DFT results

SnGeO₄(100) slab (space group Cmmm), slab thickness = 6.5 Å
functional: PBEsol
γ_surf: 1.01 J/m^2

Sb₂SeTe₂(010) slab (space group C2/m), slab thickness = 6.3 Å
functional: PBEsol
γ_surf: 0.36 J/m^2

InSc₄N₅(100) slab (space group C2/m), slab thickness = 13.8 Å
functional: PET-MAD-S 1.6+D3(BJ) (machine-learned potential)
γ_surf: 3.89 J/m^2

NbTaTiC₃(112̄0) slab (space group P3m1), slab thickness = 4.6 Å
functional: PBE
remark: doubtful: it includes the strain energy of another functional's geometry
γ_surf: 3.56 J/m^2

α-cristobalite SiO₂(100) slab (space group P4₁2₁2), slab thickness = 10.1 Å
functional: PW91
remark: doubtful: it includes the strain energy of another functional's geometry
γ_surf: 1.92 J/m^2
observed: SiO2 (amorphous, fused silica): mean surface energy = 0.3 J/m² (approximate, solid-vapour)

MnS(110) slab (space group Fm3̄m), slab thickness = 8.5 Å
functional: LDA
γ_surf: 1.02 J/m^2

TiZrN₂(112̄0) slab (space group P6̄m2), slab thickness = 7.7 Å
functional: PET-OMat-S (machine-learned potential)
γ_surf: 2.08 J/m^2

rhombohedral Bi(112̄0) slab, slab thickness = 11.5 Å
functional: PET-MAD-S 1.6 (machine-learned potential)
γ_surf: 0.51 J/m^2
observed: Bi (phase not stated): mean surface energy = 0.55 J/m² (523 K, approximate value)

Cu₂NiCo(100) slab (space group I4̄m2), slab thickness = 7.1 Å
functional: EAM (force field)
γ_surf: 1.74 J/m^2

galena (PbS) (space group Fm3̄m), (001) facet, slab thickness = 14.7 Å
functional: PBEsol
γ_surf: 0.26 J/m^2

SnGe₂SeTe₂(112̄0) slab (space group P3m1), slab thickness = 8.5 Å
functional: PBE
γ_surf: 0.21 J/m^2

monoclinic HfO2 (space group P21/c), (001) surface, 10.3 Å film
functional: PET-OMAD-S (machine-learned potential)
γ_surf: 1.61 J/m^2

alpha-quartz GeO₂(0001) slab, slab thickness = 11.2 Å
functional: r2SCAN
remark: doubtful: it includes the strain energy of another functional's geometry
γ_surf: 1.23 J/m^2

wurtzite AlP (space group P63mc), (10-10) surface, 16.8 Å film
functional: PET-MAD-S 1.6 (machine-learned potential)
γ_surf: 0.90 J/m^2

neighborite (MgNaF₃), (001) facet, slab thickness = 5.4 Å
functional: r2SCAN+rVV10
γ_surf: 0.85 J/m^2

collapsed tetragonal Fe₂CaAs₂(101) slab, slab thickness = 3.7 Å
functional: PBEsol
remark: doubtful
γ_surf: 1.41 J/m^2